Simulation summary

PBEsol predicts that La4PAsBiSb in P2/m has a lowest q = 0 optical phonon frequency ν_opt (minus sign if imaginary) of 61.94 cm-1.